Calculated properties

PET-OMat-S (machine-learned potential) gives rhombohedral Sn3Si7 (tin silicide) [#160] (-1.6% biaxial strain in the (0001) plane) an E_strained − E_unstrained of 5.640 meV/atom and a mean in-plane stress σ_∥ (positive = tensile) of -2.353 GPa. MACE-MPA-0 (machine-learned potential) predicts that CsAuSe [Cmcm] (+0.75% biaxial strain in the (001) plane) has an E_strained − E_unstrained of 0.248 meV/atom and a mean in-plane stress σ_∥ (positive = tensile) of 0.135 GPa. PET-OMat-S (machine-learned potential) gives an ultrathin sheet of CrPSe4 (+3% biaxial strain in its plane) an E_strained − E_unstrained of 11.13 meV/atom and a mean normal membrane stress (tension positive) of 1.492 N/m. PBE+D3(BJ) predicts that orthorhombic Sb2Te3 [#62] (+1.2% uniaxial strain along [001]) has an E_strained − E_unstrained of 0.539 meV/atom and a uniaxial stress σ (positive in tension) of 0.465 GPa. MACE-MPA-0 (machine-learned potential) predicts that monoclinic PdPtNi2O4 (palladium platinum nickel oxide) [#12] (+1.2% biaxial strain in the (100) plane) has an E_strained − E_unstrained of 1.949 meV/atom and a mean in-plane stress σ_∥ (positive = tensile) of 2.264 GPa. SevenNet-l3i5 (machine-learned potential) predicts that tetragonal Sr2MgWO6 (+1% uniaxial strain along [001]) has an E_strained − E_unstrained of 0.602 meV/atom and a uniaxial stress σ (positive in tension) of 1.467 GPa. DFT (LDA) predicts that Nb3MoSe8 [Pmm2] (+3% biaxial strain in the (010) plane) (remark: doubtful: it includes the strain energy of another functional's geometry) has an E_strained − E_unstrained of 42.87 meV/atom. PET-OMat-S (machine-learned potential) predicts that trigonal GaBP2 [#156] (+1% biaxial strain in the (0001) plane) has an E_strained − E_unstrained of 2.242 meV/atom and a mean in-plane stress σ_∥ (positive = tensile) of 2.155 GPa. EAM (force field) gives Ta3Mo5 [Pmmm] (+3% biaxial strain in the (010) plane, other dimensions held) an E_strained − E_unstrained of 45.51 meV/atom and a mean in-plane stress σ_∥ (positive = tensile) of 13.76 GPa. SevenNet-0 (machine-learned potential) gives tetragonal rutile VO2 (+0.8% biaxial strain in the (001) plane) an E_strained − E_unstrained of 1.476 meV/atom and a mean in-plane stress σ_∥ (positive = tensile) of 0.577 GPa. PBE+D3(BJ) gives orthorhombic CuBiSCl2 [#63] (-1% uniaxial strain along [100]) an E_strained − E_unstrained of 0.333 meV/atom and a uniaxial stress σ (positive in tension) of -0.419 GPa. PET-OMat-S (machine-learned potential) gives rh-In2O3 (+3% uniaxial strain along [0001]) an E_strained − E_unstrained of 5.333 meV/atom and a uniaxial stress σ (positive in tension) of 4.329 GPa. PW91 predicts that high-temperature clinoenstatite (MgSiO3) [C2/c] (-1.5% biaxial strain in the (001) plane) has an E_strained − E_unstrained of 3.451 meV/atom and a mean in-plane stress σ_∥ (positive = tensile) of -2.825 GPa. PBEsol+D3 gives orthorhombic SiGe3O8 [#71] (-1% biaxial strain in the (001) plane) an E_strained − E_unstrained of 4.078 meV/atom and a mean in-plane stress σ_∥ (positive = tensile) of -7.367 GPa. MACE-MPA-0 (machine-learned potential) gives GaAlPSb [R3m] (-2.25% biaxial strain in the (0001) plane, other dimensions held) an E_strained − E_unstrained of 11.88 meV/atom and a mean in-plane stress σ_∥ (positive = tensile) of -3.522 GPa. LAK gives wurtzite CdSe [#186] (+3% uniaxial strain along [0001]) an E_strained − E_unstrained of 5.508 meV/atom and a uniaxial stress σ (positive in tension) of 1.906 GPa.